First-principles data

| compound | case | theory | result |
|---|---|---|---|
| [Ti(C4H3O6)(OH)2(H2O)]⁻(aq) | octahedral, singlet, ligand bound by 1 alcohol O and 2 carboxyl O, protonated at alcohol O; ligand, in any protonation state: L-tartrate | B3LYP-D4/C-PCM with 12 explicit outer waters | mean bond length from Ti to the ligand's alcohol O 1.892 Å; mean titanium–carboxyl oxygen bond length 2.143 Å; mean Ti–O(hydroxo) distance 1.833 Å; mean Ti–O(aqua) distance 2.090 Å; no. of H-bonds donated to outer H₂O 4; number of hydrogen bonds donated to the solute by outer-shell water molecules 8 |
| aqueous [TiO(C2H2O3)(OH)2]²⁻ | trigonal bipyramidal, singlet, ligand bound by 1 alcohol O and 1 carboxyl O; ligand, in any protonation state: glycolate | B3LYP-D4/C-PCM with 12 explicit outer waters | mean bond length from Ti to the ligand's alcohol O 1.978 Å; mean titanium–carboxyl oxygen bond length 2.161 Å; average titanium–oxo bond length 1.694 Å; mean Ti–O(hydroxo) distance 1.920 Å; no. of H-bonds donated to outer H₂O 1; number of hydrogen bonds donated to the solute by outer-shell water molecules 10 |